Calculated properties

lone Zr in HfO2, 3.25 nm on 1.4 nm of SiO2 with a dipole of +0.4 V | GGA-PBEsol | equivalent oxide thickness: 2.13 nm
KCo₂P₂ (I4/mmm, no. 139) | r²SCAN | volume: 17.4 Å³ per atom